First-principles data

## gaseous MoCl5(NHtBu), name: (tert-butylamido)pentachloromolybdenum
ωB97M-V//ωB97X-D3(BJ) results
remark: not checked against measurements; the neutral has a lower form; the ion is at best metastable
adiabatic ionization energy (AIE) including structural rearrangement of the cation: 7.87 eV

## low-density amorphous structure of InGaZnO4 at 5.53 grams per cubic centimetre, O atom (bonded to 1 Ga and 2 Zn at 1.91 to 1.97 Å), undefected host, quenched structure no. 2
r²SCAN with semicore states results
remark: such values missed their lab check; a learned potential made the glass
¹⁷O C_Q: -3.37 MHz

## amorphous In-Ga-Zn oxide (In:Ga:Zn = 1:3:2), mean spectrum of 8 random O atoms, defect-free, quenched sample 2, 1 eV broadening, energy scale calibrated to ZnO's measured peak
LAK with a full core hole on r²SCAN geometries results
remark: such values missed their lab check; a learned potential made the glass
X-ray absorption onset E_onset at the O K edge (0.25 Mb criterion): 532.40 eV
spectral centroid E_c of the oxygen K-edge absorption in the range 528 to 548 eV: 538.57 eV
O K-edge XAS peak position (only peak): 534.6 eV

## NMe3 adsorbed on bare Ru(0001), molecularly adsorbed at 0.99 per nm²
r²SCAN+rVV10 results
net Bader charge of the adsorbate: 0.07 e
work function shift upon adsorption: -1.23 eV

## a single Cu adatom on Mo(110) with Cr in a quarter of its top layer
DFT-PBEsol results
remark: the added element's arrangement is assumed
closest Mo separation at the diffusion saddle point (lowest-barrier hop): 2.46 Å
height above the topmost atom of the clean surface at the saddle point of the lowest-barrier hop: 2.02 Å
net Bader charge at the saddle point of the lowest-energy hopping path: -0.22 e
size of the adatom's Hirshfeld spin moment at the activated state of the easiest hop: 0.00 μB

## rhombohedral Bi2Te3, interstitial Cl, Δμ_i = 0 for all elements, relative to the elemental phases
r²SCAN+rVV10 with HSE06 band edges results
remark: a lower state may be missing; not converged with the cell's size; not checked against measurements
formation energy with the Fermi level at midgap: 0.43 eV
stable charge state q at midgap E_F: -1 e

## amorphous SiOₓ with x = 1.5 (modelled as Si44O66), reaction Si-Si + H2O → Si-OH + H-Si of one molecule with one Si-Si bond, at one 2.41 Å bond picked for a low transition state, with the attacked Si bonded to 2 O and 2 Si, and the leaving Si to 4 Si at angles of 97°, 118° and 121° to the bond
PBE0-D3(BJ) on r²SCAN+rVV10 geometries results
remark: the same calculation in r2SCAN+rVV10 missed its lab check on reaction energies; the glass is a bond-switching model
reaction energy ΔE referenced to the isolated molecule and the bare glass, negative if favorable: -0.21 eV

## single Bi impurity atom in fluorosilicate glass (FSG) (SiOF) with 7% F, charge state 0, averaged over cells
DFT-r2SCAN results
remark: the glass is a bond-switching model; charge or spin leaves the guest in some cells
Bader charge on the bismuth (Bi) atom at the migration transition state: 0.19 e
total magnetic moment at the transition state of migration: 3 μB
first-neighbor distance of Bi at the saddle point for migration: 2.80 Å
strain energy of the amorphous host at the migration saddle point: 1.07 eV